| crystal | system | method | remark | log10 of the uptake rate on Mo(110) over that on SiO2 (250 °C) |
|---|---|---|---|---|
| clean molybdenum (110) versus OH-terminated amorphous SiO2 (4.1 OH/nm²) | initial uptake of MoCl5 after the inhibitor 1-hexyne (100 Pa; a layer with a one-molecule gap in each cell wherever it stays), precursor supplied at 10 Pa | transition-state theory on r²SCAN+rVV10 (no better than guessing on published processes) | this method missed its lab check on sticking probabilities; first steps on ideal surfaces, not a film's selectivity; one patch of a glass that a learned potential made; the slab has a lower form; this approach missed its lab check on selectivity; uptake on Mo(110) is rough; uptake on SiO2 may be too low | 1.0 |